Simulation summary

Ba6BiP3 (space group P21/m)
functional: r2SCAN shifted to the HSE06 gap + spin-orbit coupling
n(0): 2.86
ε∞: 8.19
refractive index at a wavelength of 589 nm: 3.30
double refraction at long wavelengths: 0.064
optical birefringence at 589 nm: 0.340
direct absorption onset at α = 1 μm⁻¹: 0.90 eV

Y3PSe2 (space group Immm)
functional: r2SCAN meta-GGA
free-carrier plasma energy without interband screening: 4.78 eV
lowest principal unscreened plasma frequency: 3.56 eV
lowest plasmon energy: 2.08 eV
width of the transparent window on the high-energy side of the plasmon: 0.41 eV
plasmonic FOM (−Re ε/Im ε) at 633 nm: 0.45
solar absorptance at zero transmittance: 49 %

antiperovskite Ni3PdN
functional: r2SCAN meta-GGA
Re(ε) at 633 nm: -5.0
optical dielectric constant (imaginary part, 633 nm): 11

In4AsSe3 (space group I4/mmm)
functional: r2SCAN+rVV10
average net Bader charge per In atom: 0.89 e
average net Bader charge per As atom: -0.83 e
average net Bader charge per Se atom: -0.90 e

B2 Mg0.5Hg0.5
functional: r2SCAN meta-GGA
incompressibility: 56 GPa

C12H8MnN8 (space group P21)
functional: r2SCAN+rVV10
electric field gradient Vzz at Mn: -1.83 ×10²¹ V/m²
asymmetry parameter η of the Mn EFG tensor: 0.60
magnitude of e²qQ/h at the Mn site: 14.6 MHz
highest NQR transition frequency for Mn: 4.12 MHz

ordered YSe0.25S0.75 (space group P6_3/mmc)
functional: r2SCAN meta-GGA
CIE 1976 lightness: 89
a*: -7
color parameter b*: 29
chroma (C*ab): 30

C11H14Cl2N2Sn (space group P-1)
functional: HSE06 hybrid DFT
calculated energy gap: 3.57 eV